Q: What does transition-state theory on optB88-vdW//r²SCAN+rVV10 give for the reaction O-[C3H9Si]* + MoO2Cl2 → O-MoOCl2(O[C3H9Si])* at a full inhibitor layer of (dimethylamino)trimethylsilane (bound by SiMe3(NMe2) + H* → SiC3H9* + C2H7N; 2.0 per nm²), less one molecule per cell, on OH/NH-covered β-Si3N4(0001), with 6.0 OH nm⁻² and 6.0 NH nm⁻² (1.50 nm² cell, gas at 10 Pa) (remark: not checked against measurements; an unconfirmed saddle; the slab has a lower form; with estimated vibrations)?
A: The log10 of the forward rate constant from the adsorbed state (s⁻¹) at 400 °C is -6.4.